Computed values

When Ga4In3P6As (R3m, rhombohedral) ((0001) plane strained biaxially by -3%) is calculated with PBEsol, the strain energy per atom is 21.11 meV atom⁻¹ and the average in-plane normal stress (+ tensile, − compressive) is -5.180 GPa.
When Al4GaP4As (Imm2) is calculated with PBEsol, the calculated lowest direct bandgap is 1.481 eV.